{"compound": "ordered PbTi0.5Zr0.5O3", "space_group": "Amm2, no. 38", "method": "MACE-MPA-0 (machine-learned potential)", "remark": "doubtful: it relaxed to a cell whose proportions differ from the given one's by over 8%; without LO-TO splitting", "ω_max(Γ) [cm^-1]": 786}